First-principles data

## trivalent Ge center back-bonded to two Ge atoms and one O atom near the Ge(001)/SiO2 interface, 0.6 Å into the Ge from interface 1, Fermi level at the VBM of Ge, against H2 molecules
HSE results
remark: one site in one model; not checked against measurements
formation energy in charge state +1, referenced to the H-passivated site: 0.73 eV
formation energy in charge state 0, referenced to the H-passivated site: 0.87 eV
formation energy in charge state -1, referenced to the H-passivated site: 0.90 eV